First-principles data

r2SCAN+rVV10 gives an M-phase (P21/c) HfO$_2$ ($\bar{1}$11) film with 3 layers of metal ions and vacuum on both sides (2 F in place of one O, substitution density 4 per 44 Å² on each surface) (remark: not checked against measurements) a surface stress component parallel to the 6.69 Å lattice vector (positive = tensile) of -0.13 N/m, a surface stress f$_⊥$ (perpendicular to the 6.69 Å cell edge, positive for tension) of -1.30 N/m and a shear surface stress along the 6.69 Å cell edge (absolute value) of 0.58 N/m. r2SCAN+rVV10 predicts that an M-phase (P21/c) Hf$_{0.5}$Zr$_{0.5}$O$_2$ (110) film with 8 layers of metal ions and vacuum on both sides (interleaved Hf and Zr planes, top and bottom surfaces each with 1 HCl adsorbed per 38 Å² cell) (remark: not checked against measurements; sensitive to the arrangement of H) has a relative change in interlayer spacing from the bulk value for cation layers 7 and 8 (layer 1 at the face with the higher vacuum level) of -7.5 %.